Calculated properties

Calculations on an atomically thin sheet of platinum diselenide (space group #166) (1L) with optB88-vdW yield an electron affinity of 4.4 eV.
Calculations on the (110) surface of CaMgYZn (space group P4mm) (5.0 Å film) with r²SCAN+SOC yield a density of states within about 0.2 eV of the Fermi level of 0.630 states/eV per atom.